First-principles data

[r²SCAN] amorphous oxide of In and Zn in the atomic ratio 1:5, O atom (bonded to 1 In and 3 Zn; 3.81 Å from the defect) at an O vacancy holding two H (charge 0; as two H on metals; the missing O was bonded to 2 In and 2 Zn; nearest metals Zn at 2.1 Å, Zn at 2.1 Å, In at 2.2 Å, In at 2.8 Å and Zn at 3.2 Å) (remark: such values missed their lab check; a learned potential made the glass): nuclear quadrupole coupling constant C_Q of ¹⁷O = 2.00 MHz, quadrupole asymmetry parameter η = 0.20
[PBEsol on rescaled r2SCAN geometries] IrSi (Pnma), Cl trapped at a vacancy of Ir, Cl next to 4 Si and 1 Ir, including the vacancy's formation, Cl taken from HCl with release of H2, removed Ir referred to the pure element (remark: not checked against measurements): solution energy E_sol excluding zero-point energy = 4.01 eV, E_sol incl. r2SCAN ZPE = 4.01 eV